Calculated properties

Formula, Space group, Case, Method, Result
NaCl2, C2/m, -, DFT-r2SCAN, magnetic moment per atom 0.00 Bohr magnetons per atom
Mo5Si2N8, R3m, -, DFT-r2SCAN, formation energy per atom -0.72 eV/atom
LiCuF4, P2_1/c, -, DFT-r2SCAN, average volume per atom 11.0 Å³/atom
Cs2CuHg2O4, C2/c, -, r2SCAN+rVV10, magnetic moment per atom 0.00 Bohr magnetons per atom
Mn2(CO3)(SeO3), Pmn2_1, -, r2SCAN+U, average volume per atom 11.6 Å³/atom
Tl3OBr, P6_3/mmc, -, r2SCAN+rVV10, theoretical energy gap 1.51 eV
MnRhIr2Si2, Pm, -, DFT-r2SCAN, formation energy per atom -0.69 eV/atom
KCuF4, I4/mcm, -, DFT-r2SCAN, ρ 3.23 g/cm^3; cohesive energy (E_coh) 3.53 eV/atom
Rb2Ni3S4, Fmmm, -, GW (G₀W₀@r2SCAN), theoretical energy gap 1.64 eV
Nb3Ni20Be6, Fm-3m, -, DFT-r2SCAN, formation energy per atom -0.23 eV/atom
BiGaO3, P4mm, -, r2SCAN+rVV10, theoretical energy gap 2.26 eV
Co3(C2O4)(SeO3)2, C2/m, -, r2SCAN+U, average volume per atom 12.3 Å³/atom
KPt2Si, P4/mmm, NM calculation, DFT-r2SCAN, ρ 8.60 g/cm^3; cohesive energy (E_coh) 4.65 eV/atom; N(EF) 0.20 per eV per atom
tantalum(IV) chloride, C2/m, -, DD-r2SCANH with spin-orbit coupling, offset of the lowest direct gap above the band gap computed with DD-r²SCANH 0.03 eV
La2AuI2, R-3m, -, r2SCAN+rVV10, ρ 6.60 g/cm^3; decomposition energy (negative if stable) 45 meV/atom; cohesive energy (E_coh) 4.33 eV/atom; N(EF) 0.45 per eV per atom
YMo3O6, R3, -, r2SCAN+U, ferromagnetic stabilization energy relative to the lowest competing magnetic order -98 meV per magnetic atom